First-principles data

Formula, Case, Method, Remark, Onset of the O K-edge absorption (where the cross-section reaches 0.25 Mb) [eV], Centroid of the O K-edge absorption (over 528 to 548 eV) [eV], Peak energy of the O K-edge absorption (1st of 3 peaks) [eV], Peak energy of the O K-edge absorption (2nd of 3 peaks) [eV], Peak energy of the O K-edge absorption (3rd of 3 peaks) [eV]
amorphous InGaZnO4, "O atom (neighbours In at 2.11 Å (which has 5 O), In at 2.12 Å (5 O), In at 2.13 Å (5 O); 2.81 Å from the defect) at an O vacancy (charge 0; the missing O was bonded to 1 In, 1 Ga and 1 Zn; nearest metals Ga at 1.7 Å, Zn at 1.8 Å, In at 2.4 Å, Zn at 3.2 Å and In at 3.4 Å), 1 eV broadening, energy scale calibrated to ZnO's measured peak", r²SCAN with half a core hole, such values missed their lab check; a learned potential made the glass, 531.09, 538.30, 532.9, 539.2, 543.9